* Mg substituting for In near the a-Al$_{2}$O$_{3}$/a-In$_{3}$GaZn$_{2}$O$_{8}$ interface, within non-crystalline In$_{3}$GaZn$_{2}$O$_{8}$, 2.4 Å from interface no. 1: HISS (remark: one site in one model; shallow levels aren't counted; includes a wider rearrangement of the stack) stable charge with the Fermi level at the VBM of amorphous In3GaZn2O8 1 e, stable charge with the Fermi level at the CBM of amorphous In3GaZn2O8 -1 e
* near-interfacial V_In in an amorphous HfO$_{2}$/In$_{3}$GaZn$_{2}$O$_{8}$ bilayer, both layers amorphous, within non-crystalline In$_{3}$GaZn$_{2}$O$_{8}$, 3.2 Å from interface no. 1: TASK (remark: one site in one model; shallow levels aren't counted; includes a wider rearrangement of the stack) stable charge with the Fermi level at the VBM of amorphous In3GaZn2O8 1 e, stable charge with the Fermi level at the CBM of amorphous In3GaZn2O8 -3 e